Computed values

## a-HfO$_{2}$ with a surface OH coverage of 6.7 per nm², reaction O-H* + Hf(NMe2)4 → O-Hf(NMe2)3* + HNMe2 (Hf(NMe2)4 = tetrakis(dimethylamido)hafnium) at a full inhibitor layer of 3-hexyne (bound by hexyne + H* → C6H11*; 2.5 per nm²), less one molecule per cell,, A = 1.19 nm², P = 10 Pa
transition-state theory on ωB97M-V//r2SCAN+rVV10 results
remark: not checked against measurements; one patch of a glass that a learned potential made; with estimated vibrations
Arrhenius activation energy of the reaction from the adsorbed state (250 °C): 0.19 eV
log10 of the rate constant of the reaction from the adsorbed state in s⁻¹ (250 °C): 6.2
log10 of the reverse rate constant in s⁻¹ (250 °C): 3.7
log10 of the reaction probability per collision (250 °C): -2.5

## a-TiO$_{2}$ with a surface OH coverage of 4.1 per nm², reaction O-H* + Ru(EtCp)(NC4H4) → O-Ru(EtCp)* + pyrrole (Ru(EtCp)(NC4H4) = (ethylcyclopentadienyl)(pyrrolyl)ruthenium), A = 1.46 nm², P = 10 Pa
transition-state theory on HSE06-D3(BJ)//r2SCAN+rVV10 results
remark: r2SCAN+rVV10 missed its lab check on sticking probabilities; one patch of a glass that a learned potential made; with estimated vibrations
Arrhenius activation energy of the reaction from the adsorbed state (250 °C): 1.13 eV
log10 of the rate constant of the reaction from the adsorbed state in s⁻¹ (250 °C): 2.3
log10 of the reverse rate constant in s⁻¹ (250 °C): 6.3
log10 of the reaction probability per collision (250 °C): -0.1

## dehydrated a-SiO$_{2}$ (1.4 free OH nm⁻², strained and exposed Si), reaction AsH3 → AsH2* + H* (with the H going to the surface's O, opening one of the surface's Si-O bonds), A = 1.45 nm², P = 10 Pa
transition-state theory on rev-vdW-DF2//r2SCAN+rVV10 results
remark: this method missed its lab check on sticking probabilities; one patch of a glass that a learned potential made; the slab has a lower form
Arrhenius activation energy of the reaction from the adsorbed state (250 °C): 0.95 eV
log10 of the rate constant of the reaction from the adsorbed state in s⁻¹ (250 °C): 3.3
log10 of the reverse rate constant in s⁻¹ (250 °C): -4.0
log10 of the reaction probability per collision (250 °C): -9.7

## amorphous Al2O3 with 7.2 OH per nm², reaction [C6H6N]* + MoOF4 → F* + [C6H6N]MoOF3 at a full inhibitor layer of aniline (bound by aniline + OH* → C6H6N* + H2O; 4.5 per nm²), less one molecule per cell,, 1.11 nm² cell, gas at 10 Pa
transition-state theory on r2SCAN+rVV10 results
remark: not checked against measurements; from a constrained structure, not a true saddle; one patch of a glass that a learned potential made; the slab has a lower form; with estimated vibrations
Arrhenius activation energy of the reaction from the adsorbed state (400 °C): 1.02 eV
log10 of the prefactor of the reaction from the adsorbed state in s⁻¹ (400 °C): 13.2
log10 of the rate constant of the reaction from the adsorbed state in s⁻¹ (400 °C): 5.6
log10 of the reaction probability per collision (400 °C): -3.9

## bare Pt(111), reaction Hf(NMe2)4 → C8H23HfN4* + H* (by C-H scission; Hf(NMe2)4 = tetrakis(dimethylamido)hafnium) at a full inhibitor layer of bis(dimethylamino)dimethylsilane (bound by SiMe2(NMe2)2 → SiC6H17N2* + ½ H2; 1.2 per nm²), less one molecule per cell,, 1.67 nm² cell, gas at 10 Pa
transition-state theory on r2SCAN+rVV10 results
remark: not checked against measurements; with estimated vibrations
Arrhenius activation energy of the reaction from the adsorbed state (250 °C): 0.98 eV
log10 of the prefactor of the reaction from the adsorbed state in s⁻¹ (250 °C): 13.1
log10 of the rate constant of the reaction from the adsorbed state in s⁻¹ (250 °C): 3.7
log10 of the reverse rate constant in s⁻¹ (250 °C): 1.6
log10 of the reaction probability per collision (250 °C): 0.0

## pristine TiN(100), reaction [C4H10O3P]* + Ru(PhEt)(Et-chd) → [C4H10O3P]Ru(PhEt)* + Et-chd (Ru(PhEt)(Et-chd) = (1-ethyl-1,4-cyclohexadiene)(ethylbenzene)ruthenium) at a full inhibitor layer of butylphosphonic acid (bound by BuPO3H2 → PC4H10O3* + ½ H2; 5.6 per nm²), A = 1.78 nm², P = 10 Pa
transition-state theory on r2SCAN+rVV10 results
remark: not checked against measurements; from a constrained structure, not a true saddle; its electronic state is in doubt; with estimated vibrations
Arrhenius activation energy of the reaction from the adsorbed state (250 °C): 8.89 eV
log10 of the prefactor of the reaction from the adsorbed state in s⁻¹ (250 °C): 13.9
log10 of the rate constant of the reaction from the adsorbed state in s⁻¹ (250 °C): -71.7

## bare ruthenium(0001), reaction CoCp(CO)2 → Co(C5H5)(CO)* + CO* (CoCp(CO)2 = dicarbonyl(cyclopentadienyl)cobalt) at a full inhibitor layer of bis(dimethylamino)dimethylsilane (bound by SiMe2(NMe2)2 → SiC6H17N2* + ½ H2; 1.9 per nm²), A = 1.57 nm², P = 10 Pa
transition-state theory on optB88-vdW//r2SCAN+rVV10 results
remark: not checked against measurements; from a constrained structure, not a true saddle; the inhibitors move aside, over an unknown barrier; the rate leaves out the wait in a deeper state, so may be far too fast; the top may be a constrained point on the way into the layer; with estimated vibrations
Arrhenius activation energy of the reaction from the adsorbed state (250 °C): 0.36 eV
log10 of the rate constant of the reaction from the adsorbed state in s⁻¹ (250 °C): 8.6
log10 of the reverse rate constant in s⁻¹ (250 °C): -6.4
log10 of the reaction probability per collision (250 °C): -3.4

## bare tungsten(110), reaction Ru(tmm)(CO)3 → C7H5O3Ru* + H* (by C-H scission; Ru(tmm)(CO)3 = tricarbonyl(trimethylenemethane)ruthenium) at a full inhibitor layer of butylphosphonic acid (bound by BuPO3H2 → PC4H10O3* + ½ H2; 5.4 per nm²), A = 1.48 nm², P = 10 Pa
transition-state theory on rev-vdW-DF2//r2SCAN+rVV10 results
remark: not checked against measurements; from a constrained structure, not a true saddle; the inhibitors move aside, over an unknown barrier; with estimated vibrations
Arrhenius activation energy of the reaction from the adsorbed state (250 °C): 4.94 eV
log10 of the rate constant of the reaction from the adsorbed state in s⁻¹ (250 °C): -37.2
log10 of the reaction probability per collision (250 °C): -52.4

## Si(100)-(2×1) with H-Si-Si-H surface dimers (one H per dimer atom), reaction Si-H* + butanal → Si-(butanal·H)*, A = 1.18 nm², P = 10 Pa
transition-state theory on optB88-vdW//r2SCAN+rVV10 results
remark: r2SCAN+rVV10 missed its lab check on sticking probabilities
Arrhenius activation energy of the reaction from the adsorbed state (250 °C): 1.13 eV
log10 of the rate constant of the reaction from the adsorbed state in s⁻¹ (250 °C): 0.7
log10 of the reverse rate constant in s⁻¹ (250 °C): -9.5
log10 of the reaction probability per collision (250 °C): -12.2

## β-Si$_{3}$N$_{4}$(0001) slab carrying 6.0 OH and 6.0 NH surface groups per nm², reaction O-H* + Ru(EtCp)2 → O-Ru(EtCp)* + EtCpH (Ru(EtCp)2 = bis(ethylcyclopentadienyl)ruthenium), A = 1.50 nm², P = 10 Pa
transition-state theory on optB88-vdW//r2SCAN+rVV10 results
remark: r2SCAN+rVV10 missed its lab check on sticking probabilities; the slab has a lower form
Arrhenius activation energy of the reaction from the adsorbed state (250 °C): 1.54 eV
log10 of the rate constant of the reaction from the adsorbed state in s⁻¹ (250 °C): -2.2
log10 of the reverse rate constant in s⁻¹ (250 °C): 11.8
log10 of the reaction probability per collision (250 °C): -15.2

## Cu$_{2}$O(100) with 5.6×10¹⁴ cm⁻² bridging OH (copper native oxide model), reaction Ru(tmm)(CO)3 → Ru(tmm)(CO)2* + CO (Ru(tmm)(CO)3 = tricarbonyl(trimethylenemethane)ruthenium) at a full inhibitor layer of bis(dimethylamino)dimethylsilane (bound by SiMe2(NMe2)2 + H* → SiC4H12N* + C2H7N; 1.4 per nm²), less one molecule per cell,, A = 1.43 nm², P = 10 Pa
transition-state theory on r2SCAN+rVV10 results
remark: not checked against measurements; an unconfirmed saddle; with estimated vibrations
Arrhenius activation energy of the reaction from the adsorbed state (250 °C): 1.22 eV
log10 of the prefactor of the reaction from the adsorbed state in s⁻¹ (250 °C): 13.0
log10 of the rate constant of the reaction from the adsorbed state in s⁻¹ (250 °C): 1.3
log10 of the reverse rate constant in s⁻¹ (250 °C): 7.5
log10 of the reaction probability per collision (250 °C): -9.9

## amorphous MoO$_{3}$ with 4.1 × 10¹⁴ OH/cm² (model of Mo native oxide), reaction [C4H9S]* + HfCl4 → Cl* + [C4H9S]HfCl3 at a full inhibitor layer of butanethiol (bound by BuSH + OH* → C4H9S* + H2O; 4.1 per nm²), A = 1.46 nm², P = 10 Pa
transition-state theory on rev-vdW-DF2//r2SCAN+rVV10 results
remark: not checked against measurements; from a constrained structure, not a true saddle; one patch of a glass that a learned potential made; the products lie above the transition state; with estimated vibrations
Arrhenius activation energy of the reaction from the adsorbed state (250 °C): 1.19 eV
log10 of the rate constant of the reaction from the adsorbed state in s⁻¹ (250 °C): 1.6
log10 of the reaction probability per collision (250 °C): -12.4